DFT results

* MgLaIr2Ge2(10-10) surface (space group #164), t_film = 15.0 Å: PET-MAD-S 1.6 (machine-learned potential) specific surface energy 1.8 J m⁻²